Computed values

sulfur on the Ru sublattice at the Σ3 (112)[1-10] symmetric tilt grain boundary in RuAl with the CsCl structure, solute concentration per unit boundary area: 4.59 nm⁻² by r²SCAN (remark: the solute changed the boundary's structure) -> minimum S–Ru separation 2.32 Å, minimum S–Al separation 2.36 Å, net atomic charge of the S solute from Bader analysis -1.26 e, GB expansion along the plane normal, referenced to the clean GB 0.15 Å
coincidence interface of C54 TiSi2(001) with two sheets of graphene, matched at 1:4 surface cells, rotated by 0.1°, graphene strained by -2.8% and -3.4%, with a the shortest axis and c the longest by r2SCAN+rVV10 (remark: the same calculation in r2SCAN missed its lab check; an idealized interface; the partner is strained, as a thick film wouldn't be; a lower structure may exist) -> work of adhesion of the interface 0.44 J/m², W_sep (each side retains its interfacial atoms) 0.56 J/m²
2-atom W cluster on chlorinated monoclinic HfO2(-111), with 2.3 terminal Cl and 6.9 bridging Cl per nm², most stable isomer identified, with any surface reaction by r2SCAN+rVV10 (remark: may include a change of the surface itself; it reacts with the surface, and a lower structure may well be missing) -> smallest W-W separation within the cluster 2.35 Å, minimum distance to surface O atoms 2.18 Å, net Bader charge of the cluster 1.58 e, cluster net spin magnetic moment from Hirshfeld analysis 0.7 μ_B, binding energy of the cluster to the surface, relative to the free cluster in the same frozen geometry (positive if bound) 4.69 eV
amorphous InGaZnO4, In atom (bonded to 5 O; 3.27 Å from the defect) at an O vacancy holding one H (charge -1; as H on metal; the missing O was bonded to 1 In and 3 Zn; nearest metals In at 1.4 Å, Zn at 2.2 Å, Zn at 2.4 Å, Zn at 3.0 Å and In at 3.2 Å) by r²SCAN (remark: such values missed their lab check, which had only other elements; a learned potential made the glass; metals trap two of the electrons, and in HSE06 such forms are almost never as stable as charge +1; includes a lasting rearrangement of the glass) -> ¹¹⁵In nuclear quadrupole coupling constant (C_Q) -190 MHz, electric-field-gradient (EFG) asymmetry η 0.70
4H-SiC [P63mc], Cd on Si's site, in its lowest form at each charge by HSE06 (remark: not checked against measurements) -> formation energy change ΔE_form at the VBM for defect charge -1 and a -1.5% hydrostatic change in cell volume 237 meV, formation energy change ΔE_form at the VBM for defect charge -1 and a +1.5% hydrostatic change in cell volume -232 meV, change in defect formation energy at -2% biaxial strain in the (001) plane for charge state -1, with the Fermi level at the VBM 410 meV, change in defect formation energy at +2% biaxial strain in the (001) plane for charge state -1, with the Fermi level at the VBM -610 meV, change in defect formation energy at -1% strain under uniaxial stress along [100] for charge state -1, most favorable orientation, Fermi level at the VBM 1 meV, change in defect formation energy at +1% strain under uniaxial stress along [100] for charge state -1, most favorable orientation, Fermi level at the VBM -176 meV
an O vacancy with added H near the interface of amorphous HfO2 on amorphous SiO2, 0.3 Å into the amorphous HfO2 from interface 1 by HISS (remark: one site in one model; not checked against measurements) -> binding energy with respect to atomic H (positive = exothermic binding), q = +1 → +1 4.13 eV, binding energy with respect to atomic H (positive = exothermic binding), q = 0 → 0 1.72 eV
tetragonal (P42/nmc) Hf0.5Zr0.5O2 with Mn on 9.38% of the cation sites and compensating vacancies on 4.69% of the O sites, stress-free, one quasi-random Zr15Hf14Mn3O61 cell by LDA (remark: not checked against measurements; the tetragonal cell is distorted, and is tetragonal only on average) -> mean high-frequency relative permittivity 5.40
bare tungsten(110), tricarbonyl(cycloheptatriene)molybdenum adsorbed on a full inhibitor layer of 3-hexyne (bound by hexyne → C6H9* + ½ H2; 3.4 per nm²), A = 1.48 nm² per cell by r2SCAN+rVV10 -> min. d(H···H) between adsorbate and inhibitor 2.21 Å, Mo height of the precursor above the pristine layer's top heavy atom 3.2 Å, Bader charge of the adsorbate -0.01 e
organosilicate glass (SiCOH) with CH3/Si = 1 (Si22C22O33H66 model), reaction Si-O + NH3 → Si-NH2 + H-O of one molecule with one Si-O bond, at one 1.63 Å bond picked for a low transition state, with the attacked Si bonded to 3 O and 1 C, and the leaving O to 2 Si at an angle of 140° to the bond, before the molecule comes by r2SCAN+rVV10 (remark: the glass is a bond-switching model) -> Bader charge on the attacked Si atom 3.16 e, leaving O Bader charge -1.64 e
gas-phase reaction [YI3]2 → 2 YI3 by ωB97M(2)//PBE0-D3(BJ) (remark: not checked against measurements) -> enthalpy of dissociation at 298 K 205.3 kJ mol⁻¹
chlorine incorporated in place of oxygen in an amorphous oxide of In, Ga and Zn in the atomic ratio 3:1:1, first shell of the O site before the defect is introduced: Zn at 2.07 Å, In at 2.12, 2.16 and 2.22 Å by HSE06 (relaxed in HSE06) (remark: a learned potential made the glass; not checked against measurements; one site in one model; the ion has left its site, so it's more like an interstitial near a neutral vacancy) -> E_CBM - E(+1/-1) -0.98 eV
Co solute at the Σ9 (221)[1-10] STGB in fcc Cu, substitutional (Cu replaced), solute loading 5.21 atoms per nm² by GGA-PBEsol (remark: the solute's site lies off the boundary plane) -> Co solute magnetic moment 1.38 μ_B
AlCl3 on clean monoclinic ZrO2(001), adsorbed as the whole molecule, 0.93 per square nanometre by r2SCAN+rVV10 (remark: not checked against measurements; counts from the monomer, though the vapour can be largely dimers; the surface is metastable, as it has a lower form; at best metastable, as a reacted form is lower in r2SCAN+rVV10) -> E_ads (negative for stable adsorption) -3.66 eV
gas-phase electron-impact dissociative ionization e + ZnH(OH) → Zn(OH)⁺ + H + 2e by ωB97M-V//ωB97X-D3(BJ) (remark: not checked against measurements) -> 0 K thermochemical threshold energy 12.14 eV
C dangling bond (backed by three Si) with added NH2 near the interface of SiO2 on the polar faces of 4H-SiC, 0.9 Å into the 4H-SiC from its (000-1) carbon-face interface with SiO2 (interface 2) by TASK (remark: one site in one model; shallow levels aren't counted; a lower structure may be missing) -> lowest-formation-energy charge state with the Fermi level at the valence band edge of 4H-SiC 1 e, equilibrium defect charge with EF aligned to the bottom of the conduction band of 4H-SiC 0.00 e
a Si vacancy near the interface of pseudomorphic Si0.75Ge0.25 on Si(001), 2.1 Å into the Si0.75Ge0.25 from interface 1, at a site bonded to 4 Si by HISS (remark: one site in one model; a nearby site is lower; a lower state of another sort isn't counted; the same calculation in HSE06 missed its lab check) -> disproportionation energy U_eff for 2 D^q → D^(q+1) + D^(q−1), q = +1 0.19 eV, disproportionation energy U_eff for 2 D^q → D^(q+1) + D^(q−1), q = 0 0.64 eV, disproportionation energy U_eff for 2 D^q → D^(q+1) + D^(q−1), q = -1 0.26 eV
second intermediate minimum on the reaction profile for Si–N scission by OH⁻ in the water-solvated silicon nitride model cluster Si(NH2)2F-NHSiH3, 2 further explicit waters, etchant at 1 mol/L, associative path; at this point: adduct by ωB97M-V/SMD//B3LYP-D4 -> Wiberg index of the scissile Si–N bond to the leaving group 0.30, partial charge on the central Si from IAO population analysis 1.81 e, leaving N atom charge (IAO) -0.95 e, Wiberg bond order of the new Si–O bond 0.76
N on O's site in amorphous In-Ga oxide (In:Ga = 2:1), mean over 3 sites with 1 In + 2 Ga around the replaced O by HSE06 (remark: a learned potential made the glass; not checked against measurements, and a related check on crystals missed; a single hole may be bound too weakly) -> E_CBM - E(+1/0) 0.14 eV, E_CBM - E(0/-1) 0.68 eV, E(+1/0) - E_VBM 2.26 eV, E(0/-1) - E_VBM 1.72 eV
defect complex of an oxygen vacancy and an added nitrogen atom near the a-HfO2/a-InGaZn4O7 heterointerface, a-InGaZn4O7 side of interface 1, d = 6.7 Å by HISS (remark: one site in one model; a metastable level in HSE06; the same calculation in HSE06 missed its lab check) -> 0/-1 CTL referenced to the VBM of amorphous InGaZn4O7 2.14 eV
Σ13 (431)[-111] symmetric tilt grain boundary in bcc V by LAK + Landauer transport (remark: the same calculation in r2SCAN missed its lab check) -> Sharvin-corrected specific resistance 0.574 fΩ m², mean electron reflectance 53.8 %, area-normalised Landauer conductance, G/A 0.9384 ×10¹⁵ S/m²
gaseous TaClBr4⁺, doublet, rearranged, cation of: tetrabromochlorotantalum by ωB97X-D3(BJ) -> lowest spin population on an individual bromine atom from Hirshfeld analysis 0.00, maximum Hirshfeld net spin (α − β) at any one bromine centre 0.50
elemental silicon, osmium in an interstitial position, charge 0, spin 1, about Td symmetry, nucleus: Si with 4 Si at 2.35 to 2.36 Å, 5.95 Å from the atom with the most spin, mean of 12 alike by DD-PBE0 on HSE06 geometries (remark: the isotropic part lacks core polarization) -> ²⁹Si isotropic hyperfine coupling constant -4.20 MHz, anisotropic ²⁹Si hyperfine constant b (A∥ = a + 2b) -0.38 MHz
gaseous Ti(GeH3)Cl3, name: trichloro(germyl)titanium by binary-encounter-Bethe (BEB) theory on Hartree-Fock orbitals with an ωB97M-V threshold (remark: not checked against measurements; Hartree-Fock's electronic state may differ from DFT's) -> maximum total electron ionization cross section σ_max 16.2 Å², electron energy at the ionization cross section maximum 70 eV
m-phase ZrO2 (P21/c) with a silicon content of 3.12% of all cations, cell and ions relaxed to zero stress, single Zr31SiO64 SQS cell by HSE06 on r2SCAN+rVV10 geometries (remark: not checked against measurements) -> offset of the highest occupied level from that of the polar Pca2_1 phase, aligned at the anions 0.05 eV, CBM position referenced to the CBM of the polar Pca21 phase, using anion alignment -0.22 eV